Computed values

RPBE//r²SCAN+rVV10 run on Br/Mo(110) with 7.2 Br atoms nm⁻² adsorbed on the originally clean surface, removal of one surface atom as Mo(g), in-plane supercell area: 0.84 nm2 (remark: not checked against measurements; an upper bound) finished: E_rem, lowest value among the sites found, any ligands sourced from the surface = 6.45 eV
r²SCAN run on m-HfO2, Te substitutional on O, O site with Hf coordination number 3 and average bond distance 2.08 Å, supercell moment 1 μB for charge +1, 0 μB for charge 0 (remark: it has rearranged away from the named sites; one charge is never the lowest (negative U); the host also self-traps holes; such energies were too low in their lab check) finished: classical (Franck-Condon) emission energy for radiative hole capture at charge 0 = 1.10 eV, vertical excitation energy from the VBM to the defect level, initial charge state +1 = 3.03 eV
binary-encounter-Bethe (BEB) theory on Hartree-Fock orbitals with an ωB97M-V threshold run on gaseous BH2(NEtMe), name: (ethylmethylamino)borane (remark: not checked against measurements) finished: total ionization cross section at an incident electron energy of 10 eV = 0.0666 Å², total ionization cross section at an incident electron energy of 12 eV = 0.339 Å², total ionization cross section at an incident electron energy of 15 eV = 1.21 Å², total ionization cross section at an incident electron energy of 20 eV = 3.88 Å², total ionization cross section at an incident electron energy of 30 eV = 8.10 Å², total ionization cross section at an incident electron energy of 50 eV = 11.7 Å²
ωB97X-D3(BJ) run on gaseous InMe(OMe), name: methoxo(methyl)indium finished: In–C interatomic distance (central atom to ligand) = 2.189 Å, In–O distance = 2.003 Å, bond angle ∠(C–In–O) = 110 deg
harmonic transition-state theory on r²SCAN+rVV10//rev-vdW-DF2 run on the reaction Al(CH3CH(CH2)CH3)2(CH3CH(CH3)O)* → Al(CH3CH(CH2)CH3)(CH3CH(CH3)O)* + CH3CH(CH2)CH3* on Al-terminated Al3Ti(110) (remark: the same calculation in rev-vdW-DF2 missed its lab check on barriers; no saddle, as the path falls straight to the products) finished: log10(k_f/s⁻¹) at 200 °C = 12.7, log10(k_f/s⁻¹) at 300 °C = 12.6, log10(k_f/s⁻¹) at 400 °C = 12.5, log₁₀(k_−1/s⁻¹), reverse step, per site with θ = 1 for each reacting adsorbate, T = 300 °C = 10.3, log10 γ at 300 °C, γ = reaction probability per gas-surface collision = 0.0
r²SCAN+rVV10//rev-vdW-DF2 run on the reaction SiF3I* → SiF3* + I* on Ru/Si-terminated CsCl-type RuSi(110) (remark: not checked against measurements) finished: reaction energy for separately adsorbed reactants and products = -1.54 eV
r²SCAN run on ZnO in P63mc, hexagonal, substitutional Mg on the Zn site at the (10-10) IDB*, charge state 0 finished: Bader charge on Mg at the site closest to the fault plane = 1.74 e, nearest-neighbour distance of Mg at the site closest to the fault plane = 1.951 Å, Bader charge of Mg far from the fault = 1.74 e, shortest bond length of Mg in the bulk-like region away from the fault = 1.961 Å, defect relaxation volume away from the fault, in the bulk-like region = 0.0 Å^3
ωB97M-V//ωB97X-D3(BJ) run on gas-phase dissociation SnCl4(PMe3) → SnCl4 + PMe3 (remark: not checked against measurements) finished: bond strength (BDE, 0 K) = 0.86 eV
RPBE-D3//r²SCAN+rVV10 run on Al(NMe2)3 adsorbed on Si0.5Ge0.5(100)-(2×1), with one H on each dimer atom, coverage 0.82 per nm², reacted: 1 of its N on 1 Si, its Al on 1 Ge, inserted into a surface bond, and in the surface 1 Ge-Si bond opened (remark: not checked against measurements; one random arrangement of the alloy; counts from the monomer, though the vapour can be largely dimers; other products may be lower) finished: E_ads for reactive adsorption from the gas phase (negative if exothermic) = -0.79 eV
ωB97M-V//ωB97X-D3(BJ) run on gaseous HfBr2⁻, anion of: hafnium dibromide finished: ground state multiplicity M = 2
r²SCAN run on amorphous oxide of In and Ga in the atomic ratio 1:5, Ga atom (bonded to 4 O; 3.55 Å from the defect) at an O vacancy (charge +2; the missing O was bonded to 3 Ga; nearest metals Ga at 2.1 Å, Ga at 2.6 Å, Ga at 2.7 Å, Ga at 3.1 Å and Ga at 3.4 Å) (remark: such values missed their lab check; a learned potential made the glass; includes a lasting rearrangement of the glass) finished: NQCC C_Q for Ga-71 = -18.4 MHz, electric field gradient asymmetry parameter = 0.15
optB88-vdW//rev-vdW-DF2 run on CH3C(C)OH adsorbed on Rh(111) (remark: the same calculation in rev-vdW-DF2 missed its lab check) finished: reaction energy to form it from the gases CH4, H2O and H2 = 2.37 eV
r²SCAN run on a-InGaZnO (In:Ga:Zn = 1:3:2), O atom (neighbours Ga at 1.82 Å (which has 3 O), In at 2.08 Å (5 O), In at 2.14 Å (6 O); 3.2 Å from the defect) at an O vacancy holding one H (charge 0; as H on metal; the missing O was bonded to 1 In, 1 Ga and 1 Zn; nearest metals Zn at 1.8 Å, Ga at 1.8 Å, In at 2.5 Å, Ga at 3.1 Å and Zn at 3.2 Å) (remark: a learned potential made the glass; this form is never the stable one in HSE06) finished: N_s↑ − N_s↓ in the atom's PAW sphere = 0.005 electrons, spin-up minus spin-down p occupancy of the atom's PAW sphere = 0.045 electrons
ωB97M-V/SMD//B3LYP-D4 run on the aqueous cleavage of the Si-Br bond of Si(SiH3)3-Br (a cluster model of silicon after a halogen's etch) by OH⁻, 3 further explicit waters, etchant at 1 mol/L, direct path with no adduct (remark: this method missed its lab check; no saddle was found, so a constrained structure stands in for it; in ωB97M-V/SMD it lies below a neighboring minimum, so is no barrier from that side) finished: Gibbs energy of activation Δ‡G at 25 °C referenced to the separated reactants (Si–O bond making, Si–Br bond breaking, hydrogen transfer) = 30.7 kJ/mol
r²SCAN+rVV10 run on HfO2 in the monoclinic P21/c structure with 3.12% O-site vacancies, uncompensated, coherent with the polar phase's (111) plane at -2% biaxial strain, in its own energetically preferred orientation, Hf32O62 simulation cell (remark: the monoclinic phase is strongly distorted) finished: theoretical density = 10.234 g cm⁻³, effective polar-mode frequency = 310 cm^-1
scalar-relativistic r²SCAN run on isolated Xe⁰–Pb⁰ atom pair, most stable electronic state found within the spin-unrestricted approach finished: number of spin-up minus spin-down electrons with the atoms 1 Å apart = 2, number of spin-up minus spin-down electrons with the atoms 1.1 Å apart = 2, number of spin-up minus spin-down electrons with the atoms 1.2 Å apart = 2, number of spin-up minus spin-down electrons with the atoms 1.3 Å apart = 2, number of spin-up minus spin-down electrons with the atoms 1.4 Å apart = 2, number of spin-up minus spin-down electrons with the atoms 1.5 Å apart = 2
r²SCAN run on amorphous In-Ga oxide (In:Ga = 1:2), In atom (neighbours O at 2.12, 2.14, 2.18, 2.21, 2.26 and 2.57 Å; nearest metal Ga at 3.22 Å; 5.01 Å from the defect) at an O vacancy holding one H (charge 0; as H on metal; the missing O was bonded to 2 In and 1 Ga; nearest metals In at 1.8 Å, Ga at 1.9 Å, In at 2.4 Å, Ga at 3.2 Å and Ga at 3.3 Å) (remark: not checked against measurements; a learned potential made the glass; it may ionize in a larger cell; this method's Ga and In couplings were 30 to 70% too small in two measured radicals; the isotropic part lacks core polarization; this form is never the stable one in HSE06) finished: isotropic hyperfine interaction with the indium-115 nucleus = 97.2 MHz, smallest-magnitude principal value of the ¹¹⁵In hyperfine tensor = 96.6 MHz, principal hyperfine parameter A_ii of ¹¹⁵In (second largest in magnitude) = 96.7 MHz, largest-magnitude principal value of the ¹¹⁵In hyperfine tensor = 98.1 MHz
rev-vdW-DF2 run on SiC(ads) on RuAl(100) with Al termination finished: net Bader charge of the adsorbate = -2.34 e, ΔWF on adsorption, 1.07 nm² per adsorbate = 0.46 eV, top harmonic vibrational frequency of the adsorbed species = 793 cm^-1
r²SCAN + a Boltzmann size-effect model run on Ni2CaGe2 in I4/mmm, tetragonal, monocrystalline with (101) top facet, current flow along [010], zero surface specularity (remark: not checked against measurements; its bulk resistivity comes from a calculation that missed its lab check) finished: resistivity at 295 K for a film thickness of 5 nm = 29.2 μΩ·cm, resistivity at 295 K for a film thickness of 10 nm = 24.2 μΩ·cm, resistivity at 295 K for a film thickness of 20 nm = 21.7 μΩ·cm
HSE06 run on corundum (Al2O3), Cu interstitial defect, charge +2, spin 1/2, about Ci symmetry, nucleus: Al with 6 O at 1.82 to 2.07 Å, 3.7 Å from the atom with the most spin, mean of 4 alike (remark: the isotropic part lacks core polarization) finished: principal ²⁷Al hyperfine coupling of smallest magnitude = 1.04 MHz, intermediate-magnitude principal component of A(²⁷Al) = 1.18 MHz, largest-magnitude principal component of A(²⁷Al) = 3.30 MHz
harmonic transition-state theory on optB88-vdW//rev-vdW-DF2 run on the reaction Al(CH3)3* → Al(CH3)2* + CH3* on Al/Sc-terminated Al3Sc(111) precovered with 10.3 Sc per nm², 1.16 nm² cell (remark: the same calculation in rev-vdW-DF2 missed its lab check on clean surfaces' barriers; the barrier may be too high, as the path starts above the reactants' lowest state; may be too fast, as any rise to the separated fragments isn't counted) finished: log10 γ at 300 °C, γ = reaction probability per gas-surface collision = 0.0
r²SCAN+rVV10 run on Si on an outer site of N in free-standing monolayer WSi2N4 (remark: a shallow level, mostly set by the cell's size; depends on the cell's size; such values missed their lab check) finished: ε(-/0) − E_v = 0.38 eV, E_c − ε(-/0) = 1.86 eV, vacuum-aligned ε(0/-1) = -4.84 eV
HSE06 run on Al7BN8 in Cm, monoclinic, Mo substitutional on Al, ordered alloy, Wyckoff position 4b coordinated by 4 N atoms at 1.90 Å on average, using elemental reservoirs (remark: a hybrid suits this metal reservoir poorly; not checked against measurements) finished: defect formation energy of the -1 charge state for E_F at the valence band edge = 8.78 eV, defect formation energy of the -2 charge state for E_F at the valence band edge = 12.82 eV, defect formation energy of the -3 charge state for E_F at the valence band edge = 17.82 eV
r²SCAN + T-matrix and Boltzmann transport run on rock-salt MgO, In substitutional on Mg, 1×10²⁰ cm⁻³ of defects in the +1 charge state, neglecting phonon-carrier scattering (remark: this method missed its lab check on dopants that give free carriers; the defect's scattering is probably a little low) finished: ⟨τ_ph-def⁻¹⟩ at 2 THz = 1.5 ns⁻¹, ⟨τ_ph-def⁻¹⟩ at 3 THz = 11 ns⁻¹, ⟨τ_ph-def⁻¹⟩ at 4 THz = 81 ns⁻¹, ⟨τ_ph-def⁻¹⟩ at 6 THz = 150 ns⁻¹, ⟨τ_ph-def⁻¹⟩ at 8 THz = 58 ns⁻¹, ⟨τ_ph-def⁻¹⟩ at 12 THz = 140 ns⁻¹